Simulation summary

Crystal, Space group, Case, Functional, Result
Cu2 Ga1 In1 S4, I-4, -, PBE, orientationally averaged effective hole mass (harmonic average) 0.225 mₑ
B3NPAs, Cm, -, PBEsol, formation enthalpy -0.09 eV/atom
As1 In2 P1, P-4m2, +2.25% (001) biaxial strain, PBEsol, relative change in the (001) interplanar spacing -2.537 %
S4 Sn1 Zr1, P2/m, -, PBE+D3(BJ), atomic volume 22.3 A^3/atom